Computed values

LAK on r2SCAN geometries run on melt-quenched amorphous InGaZnO₄ (quench rate 3 K/ps), Zn atom (bonded to 5 O at 1.96 to 2.36 Å), sample 5, generated by quenching, no defect introduced (remark: such values missed their lab check; a learned potential made the glass) finished: electric quadrupole interaction constant C_Q(⁶⁷Zn) = 27.8 MHz
r2SCAN run on interstitial molecular O₂ in amorphous In-Ga-Zn-O with In:Ga:Zn of 4:2:3, void-adjacent site, q = 0 geometry: triplet O₂, no metal bond on one O, d(O–In) = 2.59 Å for the other, EF = E_CBM, referenced to gas-phase O₂ (remark: a learned potential made the glass; not checked against measurements, and a related check on crystals missed; without dispersion; one site in one model) finished: E^f (q = 0) = 0.60 eV, E^f (q = -2) = -0.30 eV
DD-RSH-CAM run on cubic SrTiO3 (space group Pm-3m), Zn on Sr's site finished: r_min(Zn–O), charge state q = +2 = 2.00 Å, zinc displacement from the lattice site in the +2 charge state = 0.83 Å, r_min(Zn–O), charge state q = 0 = 2.05 Å, zinc displacement from the lattice site in the 0 charge state = 0.91 Å
PBEsol run on wurtzite ZnO doped with 50% Be on the cation sites, zero stress, single Zn₂₄Be₂₄O₄₈ SQS, monodomain state (remark: not checked against measurements) finished: piezoelectric stress constant e31 = -0.48 C/m2, piezoelectric stress constant e15 = -0.31 C/m2, effective piezoelectric stress coefficient e31,f of a clamped film = -0.77 C/m2
r2SCAN+rVV10 run on the (11-20) surface of α (corundum, R-3c) Al2O3, bare, lowest termination found (remark: not checked against measurements) finished: surface energy = 2.53 J/m²
LAK + Boltzmann transport with a constant mean free path run on V₃B₄ (space group Immm, #71), r2SCAN-optimized geometry with lattice parameters a < b < c (remark: not checked against measurements) finished: orbital contribution to the transverse MR ratio (3-axis avg., B·λ = 100 T·nm) = 1.3 %, orbital contribution to the transverse MR ratio (3-axis avg., B·λ = 1000 T·nm) = 35 %, three-axis-averaged longitudinal orbital magnetoresistance at Bλ = 100 T·nm = 0.76 %, three-axis-averaged longitudinal orbital magnetoresistance at Bλ = 1000 T·nm = 17 %
HSE06-D3(BJ)//r2SCAN+rVV10 run on fluorinated (110) surface of rutile SnO₂ bearing 9.3 F atoms per nm², reaction Sn* + 4 F* + 3 Hacac(g) → Sn vacancy + SnF(acac)3(g) + 3 HF(g) at a top Sn atom (originally bonded to 5 O and 1 F), 1.29 nm² surface cell (remark: r2SCAN+rVV10 missed its lab check on which materials etch; sensitive to the slab's thickness) finished: overall reaction energy, normalized per atom removed = 5.55 eV
PBE0-D3(BJ)//ωB97X-D3(BJ) run on reaction CF₂ClI(g) + e⁻ → CFClI(g) + F⁻(g) (remark: not checked against measurements) finished: reaction threshold energy from thermochemistry at 0 K = 1.43 eV
r2SCAN run on amorphous In-Ga-Zn oxide (In:Ga:Zn = 3:1:1), O atom (bonded to 2 In and 2 Zn; 2.86 Å from the defect) at an O vacancy holding one H (charge +1; as H on metal; the missing O was bonded to 3 In; nearest metals In at 2.0 Å, In at 2.1 Å, In at 2.2 Å, In at 3.2 Å and Ga at 3.6 Å) (remark: such values missed their lab check; a learned potential made the glass) finished: nuclear quadrupole coupling constant C_Q of ¹⁷O = -3.52 MHz, EFG asymmetry parameter η = 0.84
HSE06 at r2SCAN's lattice run on wurtzite GaN, N interstitial paired with the H interstitial, charge +1, C1 symmetry, local vibrational mode: the 2nd highest of 7, a bend or wag of H across its bond to N finished: harmonic frequency = 1543 1/cm
HSE06 + transition-state theory with a kT/h prefactor run on regular Zn–O bond near the interface between amorphous InGa₃Zn₂O₈ and amorphous Al₂O₃ on top of it, 1.6 Å into the amorphous InGa3Zn2O8 from interface 1, total charge 0, reaction: Zn-O + H2 → Zn-H + H-O (remark: one path at one site in one model; not checked against measurements) finished: log₁₀ of the forward reaction rate (s⁻¹) including zero-point energy at 125 °C = 7.6, log₁₀ of the forward reaction rate (s⁻¹) including zero-point energy at 400 °C = 10.0, log10 of the backward rate constant in s⁻¹, including ZPE correction, at 125 °C = 10.4, log10 of the backward rate constant in s⁻¹, including ZPE correction, at 400 °C = 11.7
ωB97M-V//ωB97X-D3(BJ) run on gaseous Ir(NMe2)⁻, anion of: (dimethylamido)iridium finished: spin multiplicity of the ground state = 2
DD-RSH-CAM run on monoclinic ZrO₂, Na interstitial (remark: a lower state may be missing; this method missed its lab check) finished: (0/+1) donor level above the valence band = 5.71 eV, (0/+1) donor level below the conduction band = 0.58 eV
transition-state theory on optB88-vdW//r2SCAN+rVV10 run on amorphous Si3N4 with 4.3 NH2 and 4.3 NH per nm², reaction N-H* + MoCl5 → N-MoCl4* + HCl at a full inhibitor layer of octylphosphonic acid (bound by OctPO3H2 + NH2* → PC8H18O3* + NH3; 4.3 per nm²), 1.16 nm² cell, gas at 10 Pa (remark: not checked against measurements; from a constrained structure, not a true saddle; its edge-sharing tetrahedra may be unusually reactive; one patch of a glass that a learned potential made; other bonds change too; the final products' energy is unknown; the slab has a lower form; with estimated vibrations) finished: log10 of net reaction events per site per second at 250 °C, disregarding competing reactions = -45.3, log10 of net reaction events per site per second at 400 °C, disregarding competing reactions = -35.7, log10 of net reaction events per site per second at 550 °C, disregarding competing reactions = -29.5
r2SCAN+rVV10 with PBEsol's Born charges and ε∞ run on perovskite SrTiO₃ with 4 Sr replaced by Ba in a supercell of 8 formula units, one quasi-random cell, (001) film clamped to the lattice of SrVO3, space group P42mc, pseudocubic axes a ≤ b, single domain at 0 K and fixed strain (remark: this method missed its lab check; for one orientation of the dopants; the cell is polar, so this may be a frozen ferroelectric's response; omits the quantum motion that keeps real SrTiO3 non-polar) finished: mean static dielectric constant ε0 = 42.2, static εr perpendicular to the film surface = 20.8, total (electronic + ionic) dielectric constant along a = 52.9, static dielectric tensor component εbb = 52.9, static k value in the c direction = 20.8
PBEsol run on single In atom adsorbed on W(110), non-reacted adsorption configuration (remark: the same calculation in r2SCAN+rVV10 missed its lab check) finished: binding energy relative to the free atom (positive = bound) = 3.31 eV
r2SCAN+rVV10 run on amorphous SiOCN network in which 11% of the atoms are hydrogen (simulation cell Si₄₀O₄₀N₁₈C₁₀H₁₄), one HCl molecule, solute at rest in its lowest-energy site in one amorphous cell, centred 2.79 Å from the nearest atom of the solute-free host, minimum solute–host separation r(H–O) = 1.88 Å (remark: the glass is a bond-switching model; for the intact gas, which may also react with the glass) finished: QTAIM charge of the molecule = -0.02 e, intramolecular bond length = 1.302 Å, maximum displacement d_max of any glass atom = 0.07 Å, glass-network distortion energy ΔE_dist = 0.03 eV
DD-PBE0 on HSE06 geometries run on w-AlN, antisite Al on the N sublattice, charge -1, spin 1/2, about Cs symmetry, nucleus: N with 4 Al at 1.85 to 1.93 Å, 3.33 Å from the atom with the most spin, mean of 2 alike (remark: the sign means little, as η is near 1) finished: ¹⁴N NQCC = -0.51 MHz
CCSD(T)//ωB97X-D3(BJ) run on reaction Si(SiCl₃)Cl(g) + e⁻ → SiCl⁺(g) + SiCl₃⁻(g) + e⁻ (remark: not checked against measurements) finished: reaction threshold energy from thermochemistry at 0 K = 6.95 eV
r2SCAN+rVV10 run on amorphous SiO₂ slab bearing 4.1 OH per square nanometer of surface, band of the Si-O stretch of O bonded to Hf and Si (mixed with the antisymmetric Hf-O stretch of O bonded to Hf and Si; the 2nd highest in wavenumber of 3 such; one mode per cell) at the reacting site after the step O-H* + (O)2HfCl2* → (O)3HfCl* + HCl (earlier: HfCl4 binds at O-H and loses Cl as HCl, then the grafted group loses Cl as HCl to another O-H), cell area 1.5 nm² (remark: such values missed their lab check in r2SCAN+rVV10; one small patch, and a learned potential made the glass; the product may have lower forms) finished: harmonic vibrational frequency = 996 1/cm, harmonic wavenumber ν̃ of the deuterated analogue (D instead of H) = 996 1/cm
r2SCAN run on RhAl (space group Pm-3m), F trapped at a vacancy of Rh, F next to 2 Al finished: ħω_min of the three F normal modes (frozen host) = 24 meV, second-lowest of the three local vibrational mode energies of F (host atoms fixed) = 26 meV, highest F vibrational frequency ħω in the rigid-lattice approximation = 31 meV
harmonic transition-state theory on rev-vdW-DF2 run on decomposition of adsorbed cyclo[CH(SiCl)CHCHCHCH] to adsorbed cyclo[CH(Si)CHCHCHCH] and adsorbed Cl on Si-terminated PtSi(011) (cell axes b < a < c) (remark: this method missed its lab check on barriers; only an estimate, as no saddle converged) finished: decadic logarithm of the forward rate coefficient in s⁻¹ at 200 °C = 7.8, decadic logarithm of the forward rate coefficient in s⁻¹ at 300 °C = 8.6, decadic logarithm of the forward rate coefficient in s⁻¹ at 400 °C = 9.2, log10 kb (s⁻¹ per site, unit coverages) at 300 °C = 6.7
PBEsol (partly with r2SCAN force constants) + T-matrix and Boltzmann transport run on zinc-blende Ge₀.₅Si₀.₅, P substitutional on Si, ordered model, q = +1, n_def = 1×10²⁰ cm⁻³, without phonon-carrier scattering (remark: the same calculation in r2SCAN missed its lab check on dopants that give free carriers; the real, disordered material conducts heat much less well) finished: ⟨τph-def⁻¹⟩ at 0.5 THz (mass difference only) = 1.9e-05 ns⁻¹, ⟨τph-def⁻¹⟩ at 1 THz (mass difference only) = 0.00033 ns⁻¹, ⟨τph-def⁻¹⟩ at 1.5 THz (mass difference only) = 0.0020 ns⁻¹, ⟨τph-def⁻¹⟩ at 2 THz (mass difference only) = 0.011 ns⁻¹, ⟨τph-def⁻¹⟩ at 3 THz (mass difference only) = 0.11 ns⁻¹, ⟨τph-def⁻¹⟩ at 4 THz (mass difference only) = 0.082 ns⁻¹
r2SCAN+rVV10 run on N2O adsorbed on hydroxylated monoclinic HfO2(-111), with 2.3 terminal OH, 2.3 bridging OH and 2.3 H2O per nm², coverage 0.76 per nm², intact finished: surface distortion energy = 0.06 eV, adsorbate deformation energy = 0.01 eV, interaction energy of the strained adsorbate and surface in the distortion/interaction analysis = -0.59 eV, change in nonlocal dispersion energy on adsorption = -0.20 eV, ΔZPE of adsorption = 0.02 eV, maximum harmonic frequency of the adsorbate = 2359 1/cm